Calculated properties

β-Si3N4 (P63/m), C on N's site next to a vacancy of N, charge +1, spin 1/2, on the N site with 3 Si at a mean 1.74 Å and the N site with 3 Si at a mean 1.74 Å, about C1 symmetry by PBEsol on HSE06 geometries (remark: this charge is never the stable one) -> net spin on all the C atoms 0.70 electrons, net spin on all the N atoms 0.25 electrons, net spin on all the Si atoms 0.06 electrons